r²SCAN molecular dynamics gives the recoil ejection of MoF2 from the surface of clean Mo(110) + 4.8 F/nm² (outward-normal kick to the whole MoF$_2$ group incl. shared ligands, 10 Mo-Mo and 4 F-Mo bonds to the surface, Mo 1.37 Å below the highest atom, 0.84 nm² cell, 0 K, single trajectory at 10.04 eV recoil) a MoF$_2$ displacement along the outward normal at t = 14.84 fs of 0.540 Å, a MoF$_2$ displacement along the outward normal at t = 30.23 fs of 1.03 Å, a MoF$_2$ displacement along the outward normal at t = 50.04 fs of 1.55 Å, a MoF$_2$ displacement along the outward normal at t = 69.48 fs of 2.00 Å, a MoF$_2$ displacement along the outward normal at t = 95.64 fs of 2.52 Å and a MoF$_2$ displacement along the outward normal at t = 125.06 fs of 3.00 Å.